At the r²SCAN+rVV10 level, the etch step (*O)2Si(OH)2 + H2O(g) → (*O)Si(OH)3 + *OH (H2O breaking the Si-O back bond; once the site has reacted with 1 H2O) on α-quartz SiO2(10-10) with a vicinal silanol density of 7.6 nm⁻² (simulation cell of 1.31 nm²) (remark: this method missed its lab check on barriers; a higher saddle may lie on the way) shows a ΔE‡ relative to the adsorbed reactants of 1.73 eV, an ETS (relative to separated reactants) of 1.05 eV and a reverse barrier of 1.10 eV.
At the binary-encounter-Bethe (BEB) theory on G0W0 levels//ωB97X-D3(BJ) level, gaseous SbCl3(PMe3) (name: trichloro(trimethylphosphine)antimony) (remark: not checked against measurements) shows an electron energy at the ionization cross section maximum of 65 eV.
At the RPBE//r²SCAN+rVV10 level, the reaction O-H* + TiCp(NMe2)3 → O-Ti(C5H5)(NMe2)2* + HNMe2 (first ligand exchange) on hydroxylated α-Al2O3(0001), with 15.3 bridging OH per nm² (in-plane supercell area of 1.37 nm²) (remark: r2SCAN+rVV10 missed its lab check on barriers; a lower path may exist; includes a rearrangement after desorption) shows an overall barrier for reaction and desorption, taken as the largest uphill energy difference from any earlier to any later state of 2.69 eV.
According to harmonic transition-state theory on RPBE//rev-vdW-DF2, the reaction Co(tmeda)Cl2* → Co(tmeda)Cl* + Cl* on Co/Si-terminated CoSi(100) precovered with 3.8 I per nm² (1.56 nm² cell, tmeda: tetramethylethylenediamine) (remark: the search may have missed a lower arrangement of the layer; may be too fast, as any rise to the separated fragments isn't counted) has a log10(k1/s⁻¹), forward step, T = 200 °C of 6.0, a log10(k1/s⁻¹), forward step, T = 300 °C of 7.1 and a log10(k1/s⁻¹), forward step, T = 400 °C of 7.9.
According to HSE06 on r²SCAN geometries, an O atom (bonded to 2 Ga and 1 Zn; 2.85 Å from the defect) (the higher in coupling of 2 such) at interstitial H (charge -1; as a hydroxyl; nearest metals Zn at 2.5 Å, Ga at 2.5 Å, Zn at 2.6 Å, Ga at 2.7 Å and Zn at 2.8 Å) in amorphous mixed oxide of indium, gallium and zinc in the atomic proportions 1:1:2 (remark: such values missed their lab check; a learned potential made the glass; metals trap two of the electrons, and in HSE06 such forms are almost never as stable as charge +1; includes a lasting rearrangement of the glass) has a ¹⁷O quadrupolar coupling constant C_Q of 6.17 MHz.
At the RPBE//rev-vdW-DF2 level, the reaction H2* → 2 H* on Al/Co-terminated CoAl(110) precovered with 7.7 CH3 per nm² (0.91 nm² cell) (remark: not checked against measurements; it may split as it lands) shows a ΔE of reaction with adsorbates at infinite separation of -0.63 eV.
At the r²SCAN+rVV10 level, the reaction GeCl4(g) + H* → GeCl3* + HCl(g) (exchange with a surface group; the two bonds swap partners) at a surface Ge atom on hydrogen-terminated Ge(110) surface (A = 1.36 nm² per surface cell) (remark: not checked against measurements) shows an adsorption energy before reaction, E(adsorbed) − E(separated) of -0.31 eV, a net reaction energy including product desorption, from separated reactants to separated products of -0.17 eV, a reaction energy from separated reactants to adsorbed products, before desorption of -0.43 eV and a product desorption energy of 0.26 eV.
According to ωB97X-D3(BJ), gaseous S(NMe2)2⁻ (doublet, in loosely held pieces, anion of: bis(dimethylamido)sulfur) (remark: the ion is at best metastable) has a ZPE of 4.390 eV.